Ba2SrZr2SnO9 (space group P3m1), +2% biaxial strain in the (0001) plane, other dimensions held by rigid-ion Morse (force field) -> strain energy 13.50 meV/atom, average in-plane normal stress (+ tensile, − compressive) 7.149 GPa
monoclinic platinum boride Pt4B3 (space group C2/c, No. 15) by WC -> DOS within ~0.4 eV of EF 0.230 states/eV per atom